Compound, Symmetry, Case, Theory, Remark, Result
free pair of neutral oxygen and bismuth atoms, -, "lowest state found, referenced to the free atoms", scalar-relativistic CCSD(T), "not checked against measurements; lacks spin-orbit coupling, which matters here", interaction energy (0.9 Å apart) 134.4 eV; interaction energy (1 Å apart) 84.38 eV; interaction energy (1.1 Å apart) 51.95 eV; interaction energy (1.2 Å apart) 30.21 eV; interaction energy (1.3 Å apart) 16.31 eV; interaction energy (1.4 Å apart) 7.618 eV
amorphous In-Ga-Zn-O (In:Ga:Zn = 2:1:1), -, "In atom (bonded to 5 O; 2.89 Å from the defect) at interstitial H (charge +1; as a hydroxyl; nearest metals In at 2.6 Å, In at 2.8 Å, Ga at 2.8 Å, In at 2.9 Å and Ga at 3.1 Å)", DFT-r2SCAN, "not checked against measurements; a learned potential made the glass; without the cell's charged background, about 0.2 eV higher per unit of positive charge; with the core hole its sign may differ", initial-state In 1s binding-energy shift (relative to its element's mean in the defect-free film) 0.39 eV; initial-state In 1s binding-energy shift (relative to the same atom without the defect) 0.14 eV
non-polar orthorhombic (Pbcn) Hf0.5Zr0.5O2 with Te on 12.5% of the cation sites, -, "stress-free, one quasi-random Hf14Zr14Te4O64 cell", DFT-PBEsol, not checked against measurements, energy relative to the polar Pca21 phase 80.3 meV per formula unit
surface reaction CH3C(O)CHCHCHC_ads → CH2C(O)CHCHCHC_ads + H_ads on single-crystal Rh(211), -, -, harmonic transition-state theory on RPBE//rev-vdW-DF2, -, "log10 of the forward rate constant in s⁻¹ (200 °C) 1.9; log10 of the forward rate constant in s⁻¹ (300 °C) 3.8; log10 of the forward rate constant in s⁻¹ (400 °C) 5.1; log10 of the backward rate constant in s⁻¹ (300 °C, per site at unit coverages) 6.1"
low-density amorphous InGaZnO4 (5.24 g/cm³), -, "O atom (bonded to 2 Ga and 1 Zn; 2.88 Å from the defect) at interstitial H (charge -1; as a hydroxyl; nearest metals In at 2.6 Å, Zn at 2.6 Å, Ga at 3.0 Å, Ga at 3.0 Å and Ga at 3.1 Å)", LAK on r2SCAN geometries, "such values missed their lab check; a learned potential made the glass; metals trap two of the electrons, and in HSE06 such forms are almost never as stable as charge +1", quadrupole coupling C_Q of ¹⁷O 4.53 MHz
gallia, "C2/m, No. 12", "monoclinic β-Ga₂O₃ type, a > c > b, β = 104°, strained along the (100) normal with no transverse strain", DFT-r2SCAN, -, true tensile stress (at 1.2% tensile strain) 2.73 GPa; true tensile stress (at 3% tensile strain) 6.57 GPa; true tensile stress (at 6% tensile strain) 11.8 GPa; true tensile stress (at 7.5% tensile strain) 13.6 GPa
intermediate in the aqueous cleavage of the Si-H bond of SiH(SiH3)2-H (a cluster model of silicon) by water, -, "4 further explicit waters, in pure water, associative path; at this point: adduct", ωB97M-V/SMD//B3LYP-D4, -, Si-H Wiberg bond order (bond to the leaving group) 0.73; intrinsic atomic orbital charge on the central Si 0.40 e; intrinsic atomic orbital charge on the leaving H -0.29 e; Si-O Wiberg bond order (new bond) 0.34
the reaction 4 [Al(N(CH3)2)3]2(g) + RuCl2(CO)3(g) → RuAl6(s) + 2 AlCl(g) + 12 HN(CH3)2(g) + 12 CH3NCH2(g) + 3 CO(g), -, -, rev-vdW-DF2, "this method missed its lab check, putting depositions too far uphill", electronic reaction energy 28.57 eV; reaction free energy with each gas at 1 bar (200 °C) 7.73 eV; reaction free energy with each gas at 1 bar (300 °C) 3.74 eV; reaction free energy with each gas at 1 bar (400 °C) -0.22 eV
pristine W(110), -, "reaction C4H10O3P* + H2O → BuPO3H2 + OH* at a full inhibitor layer of butylphosphonic acid (bound by BuPO3H2 → PC4H10O3* + ½ H2; 5.4 per nm²), A = 1.48 nm² per cell", optB88-vdW//r2SCAN+rVV10, r2SCAN+rVV10 missed its lab check on layers' densities and losses; other bonds change too, reaction energy (from the separated reactants to the adsorbed products) 0.58 eV; reaction energy (from the separated reactants to the separated products) 1.73 eV; desorption energy of the gaseous product 1.14 eV
bare Ru(0001), -, "MoO2Cl2 adsorbed on a full inhibitor layer of ethanol (bound by EtOH → C2H5O* + ½ H2; 5.7 per nm²), less one molecule per cell,, 1.57 nm² cell", r2SCAN+rVV10, "it binds more strongly between the inhibitors; the adsorbed precursor is ionized, so this holds only at about one per cell", shortest distance from the molecule's O to an inhibitor's H 2.37 Å; height of the precursor's Mo above the undisturbed layer's top heavy atom 2.2 Å; net Bader charge of the adsorbed molecule -0.43 e
beta-trisilicon tetranitride, "P63/m, No. 176", "interstitial Ta (Ta_i), charge +3, spin 1, about S6 symmetry, nucleus: N with 3 Si at 1.72 to 1.75 Å, 3.25 Å from the atom with the most spin, mean of 6 alike", DFT-HSE06, -, net p spin on the atom (in its PAW sphere) 0.007 electrons
gas-phase dissociation MoCpCl2⁻ → MoCl2 + Cp⁻, -, -, ωB97M-V//ωB97X-D3(BJ), not checked against measurements, dissociation energy at 0 K 3.80 eV
"Y–Ti co-doped polar o-phase ZrO2 (Pca2_1) with Y on 6.25% and Ti on 3.12% of cation sites, compensated by vacancies on 1.56% of O sites", -, "cell relaxed to zero stress, single Zr29Y2TiO63 SQS, all units switched together through Pbcm, oxygen penetrating the cation planes", DFT-PBEsol, the same calculation in r2SCAN+rVV10 missed its lab check; real films switch at far lower fields, intrinsic coercive field from the path's steepest slope (forward) 14.0 MV/cm; intrinsic coercive field from the path's steepest slope (backward) 15.0 MV/cm
isolated AlN(0001) slab of 6 cation planes built from the P6_3mc wurtzite phase, -, "OH⁻/H⁺ adsorbed on the positive/negative polar surface, 4 of each per 2×2 supercell of area 33 Å²", r2SCAN+rVV10, not checked against measurements, mean cation Bader charge in cation layer 1 (counted from the polarization's positive face) 2.47 e; mean cation Bader charge in cation layer 2 (counted from the polarization's positive face) 2.43 e; mean cation Bader charge in cation layer 3 (counted from the polarization's positive face) 2.41 e; mean cation Bader charge in cation layer 4 (counted from the polarization's positive face) 2.41 e; mean cation Bader charge in cation layer 5 (counted from the polarization's positive face) 2.41 e; mean cation Bader charge in cation layer 6 (counted from the polarization's positive face) 2.41 e
"Si-O bond breaking by HF + H3O⁺ (aqueous, SiO_xN_y cluster model Si(NH2)(OH)2-OSiH3)", -, "3 more waters included explicitly, 1 mol dm⁻³ etchant with its components already associated, proceeds associatively", ωB97M-V/SMD//B3LYP-D4, "this method missed its lab check; probably overstates the barrier, as another protonated group would leave first", gas-phase electronic part of the Gibbs energy barrier at 25 °C -9.3 kJ/mol; continuum solvation part of the Gibbs energy barrier at 25 °C 66.8 kJ/mol; zero-point part of the Gibbs energy barrier at 25 °C -9.2 kJ/mol; thermal enthalpy part of the Gibbs energy barrier at 25 °C 3.2 kJ/mol; entropic (-TΔS) part of the Gibbs energy barrier at 25 °C -7.3 kJ/mol
transition state of the gas-phase reaction HfCpCl3 + Si(OSiH3)3 → HfCpCl2 + SiCl(OSiH3)3, -, "doublet path; second reactant: a molecular model of an E′ centre, which is a threefold Si with an unpaired electron; surface modeled: silica", ωB97X-D3(BJ), -, Hf-Cl distance (breaking bond) 2.60 Å; Hf-Cl Mayer bond order (breaking bond) 0.45; Si-Cl distance (forming bond) 2.17 Å; Si-Cl Mayer bond order (forming bond) 0.83
bare Ir(111) surface, -, "surface Ir atom (bonded to 9 Ir, and to S of the adsorbate; 0.2 Å above the adsorbate-free surface's top heavy atom) beside intact adsorbed SF4, coverage 0.98 × 10¹⁴ cm⁻²", r2SCAN ΔSCF on r2SCAN+rVV10 geometries, "its lab check passed, but had no case like this; at best metastable, as a reacted form is lower", "core-level Ir 4f7/2 binding energy (from the Fermi level, calibrated to one measured line) 60.82 eV; core-level Ir 4f7/2 binding-energy shift (relative to the substrate's own line) 0.01 eV; initial-state part of the Ir 4f7/2 shift (relative to the substrate's own line) -0.17 eV; final-state (screening) part of the Ir 4f7/2 shift (relative to the substrate's own line) 0.18 eV"
an O vacancy near the interface of SiO2 on relaxed Si0.25Ge0.75(001), -, "0.1 Å into the Si0.25Ge0.75 from interface 1, total charge 0, reaction: Si-Si + H2O → Si-OH + H-Si", RPBE + transition-state theory with a kT/h prefactor, one path at one site in one model; not checked against measurements, log10 of the zero-point-corrected forward rate per second (at 125 °C) -9.8; log10 of the zero-point-corrected forward rate per second (at 400 °C) -0.3; log10 of the zero-point-corrected reverse rate per second (at 125 °C) -5.5; log10 of the zero-point-corrected reverse rate per second (at 400 °C) 2.2
substitutional Cl on the Ti site at the coherent C54 TiSi2(001)/O-terminated α-quartz SiO2(0001) interface, -, "one solute per 0.59 nm² of interface, 1:1 surface-cell match, rotation angle 0.1°, SiO2 under -2.9% and -3.4% in-plane strain, a shortest, c longest", DFT-PBEsol, "not checked against measurements; an idealized interface, with no sites tried inside the SiO2; the solute relaxes over 1 Å off that site", segregation energy from a substitutional site in bulk TiSi2 (negative if bound) (most stable site) -3.71 eV
bare monoclinic HfO2(001), -, "etch step F2(g) → F (on 1 Hf and 1 O) + F (on 2 Hf) (F2 breaking its F-F bond), 1.06 nm² cell", ωB97M-V//r2SCAN+rVV10, "not checked against measurements; the surface is metastable, as it has a lower form", reaction energy (from the separated reactants to the product) -3.99 eV
otherwise H-covered Si(001)-2×1, -, "band of the wag of SbH2 bonded to Ge (one mode per cell) at the reacting site after the step SbH3(g) → SbH2* + H* (at the two atoms of one dimer (bare Ge and bare Ge)), 2.4 nm² cell", rev-vdW-DF2, not checked against measurements; the product may have lower forms, "infrared intensity (per cell, field normal to the surface) 13 km/mol"
the Σ5 (310)[001] symmetric tilt grain boundary in L12 Al3Sc, -, -, DFT-r2SCAN, -, shortest Al-Al distance 2.54 Å; shortest Al-Sc distance 2.85 Å; shortest Sc-Sc distance 3.39 Å
Si27C18O45H54 supercell representing low-k OSG (SiCOH) with 2 terminal methyls per 3 Si, -, "reaction Si-CH3 + HCl → Si-Cl + CH4 of one molecule with one Si-CH3 bond, one bond chosen as representative, 1.84 Å long, coordination 3 O + 1 C at the attacked Si and 3 H + 1 Si at the leaving C, angles to the bond at that C 111°, 111°, 111°", transition-state theory on r2SCAN+rVV10, not checked against measurements; the glass is a bond-switching model; may be several orders of magnitude too high; no tunnelling or back reaction, "log10 of the rate constant in s⁻¹ (once the molecule is beside the bond, 25 °C) -19.3; log10 of the rate per bond in s⁻¹ (in equilibrium with the gas at 1 bar, 25 °C) -23.1"
a-SiO2 (4.1 OH/nm²), -, "reaction O-H* + AlCl3 → O-AlCl2* + HCl, 1.45 nm² supercell, gas pressure 10 Pa", transition-state theory on optB88-vdW//r2SCAN+rVV10, r2SCAN+rVV10 missed its lab check on sticking probabilities; one patch of a glass that a learned potential made; the slab has a lower form, log10 of the reverse rate constant in s⁻¹ (250 °C) 12.0; log10 of the reaction probability per collision (250 °C) 0.0
Mo/Ag(110) (single adatom), -, -, transition-state theory on RPBE with r2SCAN+rVV10's prefactor, "the same calculation in r2SCAN+rVV10 missed its lab check on barriers; the adatom is metastable, as it's lower once it enters or rearranges the surface; the prefactor is assumed, and may be tenfold off", rate per path of hopping in the easiest direction (25 °C) 1.6e+10 s⁻¹; rate per path of hopping in the easiest direction (100 °C) 4.7e+10 s⁻¹; rate per path of hopping in the easiest direction (250 °C) 1.6e+11 s⁻¹
fluorinated anatase TiO2(101) (10.3 F nm⁻²), -, "reaction Ti(hfac)3* + F* → Ti vacancy + TiF(hfac)3(g) at a top Ti atom (originally bonded to 4 O and 2 F), surface area of 1.16 nm² per cell", RPBE//r2SCAN+rVV10, not checked against measurements; a state may be metastable; crowded by its periodic images; the last uptake includes an O atom's return to its site, desorption energy of the etch product -1.29 eV
cobalt monosilicide, "P213, No. 198", "Si randomly substituted for Co, 12.0 defects per 100 lattice sites, i.e. 24% of the Co sublattice, static lattice, directionally averaged", r2SCAN + Kubo-Greenwood on PBEsol geometries, "not checked against measurements; the lattice partly rebuilt itself on relaxing; a cell changed shape, which a film might not allow; not fully relaxed", residual resistivity 273 μΩ cm; residual resistivity per defect concentration 23 μΩ cm per % of sites
NbAs, I41md, "free-standing 1.77 nm thick (001) film, 12 atomic layers, unlike faces with the top one Nb-terminated, with 8.3 N atoms/nm² adsorbed in an ordered layer on the top face", RPBE on rescaled r2SCAN geometries, -, density of states at the Fermi level (per atom of the conductor) 0.391 states/(eV atom)
aqueous reaction H2O + Si(OH)3(OSi(OH)2(NHSiH3)) → SiH3(NH2) + Si(OH)3(OSi(OH)3), -, "non-ionized species at 1 mol·L⁻¹ in pure water, solvent not modeled explicitly", ωB97M-V/C-PCM//B3LYP-D4, checked against only a few measurements, Gibbs energy of reaction at 25 °C -38.5 kJ/mol
an O vacancy near the interface of amorphous Al2O3 on amorphous InGaZn4O7, -, "4.1 Å into the amorphous Al2O3 from interface 1, at a site bonded to 3 Al, Fermi level at the VBM of amorphous InGaZn4O7, against O2 molecules", HISS, one site in one model; not converged with the cell's size; not checked against measurements, formation energy (charge 0) 6.31 eV
zircon-type hafnium(IV) silicate, -, substitutional Al on the Hf site (Al_Hf), DD-RSH-CAM, this method missed its lab check, transition level above valence band (+1/-1) 2.13 eV; transition level below conduction band (+1/-1) 6.73 eV
P21/c monoclinic phase of HfO2 with Ti dopants occupying 3.12% of cation sites, -, "zero stress, one Hf31TiO64 special quasirandom structure (SQS)", r2SCAN+rVV10, not checked against measurements, Hill bulk modulus 191 GPa; Hill shear modulus 103 GPa